Simulation summary

According to GGA-PBEsol, FeNiSi8 (Cmmm) has a volume of 14.0 Å³ per atom. At the r²SCAN level, triclinic Zn4Sn3GeN8 (P1) shows a volume of 12.9 Å³ per atom. At the r²SCAN level, tetragonal TiPd2Zn3 (P4mm) shows a volume of 14.5 Å³ per atom. According to GGA-PBEsol, orthorhombic BaSrAg4Ge2Si2 (Amm2) has a volume of 20.8 Å³ per atom.